Computed values

| compound | space group | case | method | remark | result |
|---|---|---|---|---|---|
| tetragonal YPd5Si | #123 | neutral Si-on-Pd antisite defect (11-fold site), 28-atom supercell | DFT-r2SCAN | - | electronic density of states near the Fermi level (within about 0.4 eV) 0.287 states/eV per atom |
| monoclinic YPd3Au4 | #12 | neutral Y-on-Pd antisite defect (next to 8 Au and 4 Pd), 32-atom supercell | r2SCAN+SOC | - | electronic density of states near the Fermi level (within about 0.4 eV) 0.408 states/eV per atom |
| orthorhombic Mg7Pt2Au2 | #44 | Li atom occupying a Mg lattice site (next to 1 Au, 8 Mg and 3 Pt), 2.86% Li-doped | DFT-r2SCAN | - | electronic density of states near the Fermi level (within about 0.4 eV) 0.326 states/eV per atom |
| monoclinic CoNi2Au3Sn6 | #12 | - | DFT-PBEsol | - | electronic density of states near the Fermi level (within about 0.4 eV) 0.484 states/eV per atom; Voigt–Reuss–Hill shear modulus 46.88 GPa; polycrystalline Young's modulus (Hill) 124.0 GPa; polycrystalline Poisson's ratio ν (Hill average) 0.322 |
| Sc9ZrAl2 | P4/mmm | Ga substituting for Al, 1 in 4 | DFT (LDA) | - | electronic density of states near the Fermi level (within about 0.4 eV) 1.346 states/eV per atom |
| triclinic HfZr2S3Te3 | #1 | - | HSEsol | - | electronic density of states near the Fermi level (within about 0.4 eV) 0.130 states/eV per atom |
| tetragonal Sc12ZnIn3 | #123 | Sn atom occupying an In lattice site (site 2 of 2), 1 out of 6 | DFT-PBEsol | - | electronic density of states near the Fermi level (within about 0.4 eV) 1.417 states/eV per atom |
| cubic perovskite SrFeO3 | Pm-3m | Al substituting for Fe, 1 in 8 | DFT-PBEsol | - | electronic density of states near the Fermi level (within about 0.4 eV) 0.230 states/eV per atom; M_tot per cell 23.52 μ_B; largest on-site spin moment 2.721 μ_B |
| hexagonal LaGa3 | #194 | neutral La vacancy, 24-atom supercell | HSEsol | - | electronic density of states near the Fermi level (within about 0.4 eV) 0.344 states/eV per atom |
| trigonal Zr3Ta2AlC2 | #156 | - | vdW-DF-cx | - | electronic density of states near the Fermi level (within about 0.4 eV) 0.646 states/eV per atom |
| SrCaIr2In8 | Pmm2 | - | DFT-PBEsol | - | electronic density of states near the Fermi level (within about 0.4 eV) 0.281 states/eV per atom; SrIrIn4–CaIrIn4 mixing energy (Pmma endmembers as reference) 1.433 meV/atom |
| tetragonal barium iron niobate | #123 | - | r2SCAN+rVV10 | not the ground state | electronic density of states near the Fermi level (within about 0.4 eV) 0.136 states/eV per atom; degree of spin polarisation around E_F -49.52 %; largest on-site spin moment 3.929 μ_B |
| trigonal Ti2SiMoC4 | #156 | Pb atom occupying a Si lattice site (site 1 of 2), 1 out of 6 | DFT (LDA) | - | electronic density of states near the Fermi level (within about 0.4 eV) 0.388 states/eV per atom |
| BaMg6Sn2 | P4/mmm | Li substituting for Mg (14-fold site), 1 in 24 | rev-vdW-DF2 | - | electronic density of states near the Fermi level (within about 0.4 eV) 0.307 states/eV per atom |
| cubic AgCu4In | #216 | - | rMS-RPBEl | - | electronic density of states near the Fermi level (within about 0.4 eV) 0.349 states/eV per atom |
| tetragonal Zr2TaAu2 | #139 | - | DFT-HSE06 | - | electronic density of states near the Fermi level (within about 0.4 eV) 0.718 states/eV per atom |